Simulation summary

crystal  case  method  remark  result
a single Mg adatom on Ir(111)  unreacted with the surface  RPBE  the same calculation in r2SCAN+rVV10 missed its lab check  binding energy against the free atom (positive if bound) 2.19 eV
hydroxylated α-cristobalite SiO₂(101) (single silanols, 4.9 OH/nm²)  band of the Si-O stretch of OH bonded to Si (one mode per cell) at the reacting site after the step Zr-O-H* + Hf(NMe2)4 → Zr-O-Hf(NMe2)3* + HNMe2 (earlier: ZrCl4 binds at O-H and loses Cl as HCl, then H2O replaces the grafted group's Cl with OH, releasing HCl (three times)), slab model with a cell area of 1.6 nm²  r²SCAN+rVV10  such values missed their lab check in r2SCAN+rVV10; the product may have lower forms  harmonic wavenumber 992 cm-1; harmonic wavenumber with D in place of H 986 cm-1
ferroelectric Pca2_1 Hf₀.₅Zr₀.₅O₂(001) film sandwiched between O-terminated IrO₂(100) electrodes under short-circuit conditions  8 cation planes thick, ordered alloy, rutile IrO2 strained to fit the film, abrupt single-domain model, polarization counted from cubic fluorite, with 1 O added for each outermost cation at its top interface, at the top electrode  PBEsol with a finer k-mesh on r²SCAN+rVV10 geometries  the same calculation in r2SCAN+rVV10 missed its lab check; carriers spilled into the film in r2SCAN+rVV10, so barriers and fields reflect a pinned band edge, not the interface; includes any change in the interface's bonding  change in the electron barrier on polarization switching (pointing away from the electrode minus toward it) -1.16 eV
monoclinic (P21/c) HfO2 with Ag on 6.25% of the cation sites and compensating vacancies on 4.69% of the O sites  stress-free, one quasi-random Hf30Ag2O61 cell  HSE06 on r²SCAN+rVV10 geometries  not checked against measurements  energy relative to the polar Pca21 phase -60.8 meV per formula unit